Computed values

crystal  case  theory  remark  A_iso(⁶⁷Zn) [MHz]  principal ⁶⁷Zn HFCC (smallest in magnitude) [MHz]  ⁶⁷Zn HFC tensor principal value of intermediate magnitude [MHz]  largest-magnitude principal value of the ⁶⁷Zn hyperfine tensor [MHz]
non-crystalline Ga-Zn oxide of metal composition Ga:Zn = 1:5  Zn atom (neighbours O at 1.90 and 1.92 Å; H at 1.65 Å; nearest metal Ga at 2.57 Å; 1.56 Å from the defect) at an O vacancy holding one H (charge 0; as H on metal; the missing O was bonded to 1 Ga and 2 Zn; nearest metals Zn at 1.6 Å, Ga at 1.9 Å, Zn at 1.9 Å, Zn at 3.1 Å and Zn at 3.5 Å)  LAK on r2SCAN geometries  not checked against measurements; a learned potential made the glass; it may ionize in a larger cell; the isotropic part lacks core polarization; this form is never the stable one in HSE06  6.5  -0.7  -7.3  27.4
non-crystalline In–Ga–Zn oxide with [In]:[Ga]:[Zn] = 1:3:6  Zn atom (neighbours O at 1.88, 1.93 and 2.00 Å; nearest metal Zn at 2.63 Å; 1.56 Å from the defect) at an O vacancy with one H 4.0 Å away (charge 0; as H on metal; the missing O was bonded to 1 Ga and 3 Zn; the metals nearest to the vacant site are Zn at 1.6 Å, Zn at 1.7 Å, Zn at 1.8 Å, Zn at 3.5 Å and Zn at 3.5 Å)  LAK on r2SCAN geometries  not checked against measurements; a learned potential made the glass; the isotropic part lacks core polarization; this form is never the stable one in HSE06  44.9  31.8  40.6  62.2
non-crystalline Ga-Zn oxide of metal composition Ga:Zn = 1:2  Zn atom (neighbours O at 1.94, 2.02 and 2.04 Å; nearest metal Zn at 2.61 Å; 2.03 Å from the defect) with the most spin in its sphere at an O vacancy holding one H (charge 0; as H on metal; the missing O was bonded to 1 Ga and 3 Zn; nearest metals Ga at 2.0 Å, Zn at 2.0 Å, Zn at 2.3 Å, Zn at 2.4 Å and Ga at 3.6 Å)  r²SCAN  not checked against measurements; a learned potential made the glass; the isotropic part lacks core polarization; this form is never the stable one in HSE06  379  367  367  405
non-crystalline In-Zn oxide of metal composition In:Zn = 1:1  Zn atom (neighbours O at 1.91, 1.93 and 2.00 Å; nearest metal Zn at 2.78 Å; 2.27 Å from the defect) at an O vacancy holding one H (charge 0; as H on metal; the missing O was bonded to 1 In and 2 Zn; nearest metals Zn at 1.6 Å, In at 2.1 Å, Zn at 2.3 Å, In at 2.9 Å and Zn at 3.4 Å)  LAK on r2SCAN geometries  not checked against measurements; a learned potential made the glass; the isotropic part lacks core polarization; this form is never the stable one in HSE06  100  90.0  94.0  117
amorphous Ga-Zn oxide (Ga:Zn = 1:1)  Zn atom (neighbours O at 1.94, 2.02, 2.18 and 2.22 Å; nearest metal Zn at 2.78 Å; 3.61 Å from the defect) at an O vacancy holding one H (charge 0; as H on metal; the missing O was bonded to 1 Ga and 3 Zn; nearest metals Zn at 1.7 Å, Zn at 2.0 Å, Ga at 2.2 Å, Zn at 2.7 Å and Zn at 3.0 Å)  r²SCAN  not checked against measurements; a learned potential made the glass; it may ionize in a larger cell; the isotropic part lacks core polarization; this form is never the stable one in HSE06  304  294  298  318
amorphous In-Zn oxide (In:Zn = 1:5)  Zn atom (neighbours O at 1.93, 2.02 and 2.02 Å; H at 1.67 Å; nearest metal Zn at 2.70 Å; 1.67 Å from the defect) at an O vacancy holding one H (charge 0; as H on metal; the missing O was bonded to 2 In and 1 Zn; nearest metals Zn at 2.0 Å, In at 2.1 Å, In at 2.6 Å, Zn at 2.8 Å and Zn at 3.0 Å)  r²SCAN  not checked against measurements; a learned potential made the glass; it may ionize in a larger cell; the isotropic part lacks core polarization; this form is never the stable one in HSE06  93.0  88.0  89.0  102
non-crystalline In–Ga–Zn oxide with [In]:[Ga]:[Zn] = 1:1:2  Zn atom (neighbours O at 1.87, 1.99, 2.02 and 2.03 Å; nearest metal Zn at 2.95 Å; 4.84 Å from the defect) at an O vacancy with one H 3.1 Å away (charge 0; as H on metal; the missing O was bonded to 2 Ga and 1 Zn; the metals nearest to the vacant site are In at 1.9 Å, Zn at 2.2 Å, Ga at 2.7 Å, In at 3.0 Å and Ga at 3.1 Å)  LAK on r2SCAN geometries  not checked against measurements; a learned potential made the glass; it may ionize in a larger cell; the isotropic part lacks core polarization; this form is never the stable one in HSE06  15.6  14.3  14.8  17.6
non-crystalline In–Ga–Zn oxide with [In]:[Ga]:[Zn] = 2:1:3  Zn atom (neighbours O at 1.89, 1.93, 2.10 and 2.12 Å; nearest metal Zn at 2.89 Å; 2.23 Å from the defect) at an O vacancy holding one H (charge 0; as H on metal; the missing O was bonded to 1 In and 2 Zn; nearest metals Zn at 1.9 Å, In at 2.2 Å, Zn at 2.2 Å, In at 2.8 Å and Zn at 3.1 Å)  LAK on r2SCAN geometries  not checked against measurements; a learned potential made the glass; it may ionize in a larger cell; the isotropic part lacks core polarization; this form is never the stable one in HSE06  6.0  -1.9  4.1  15.8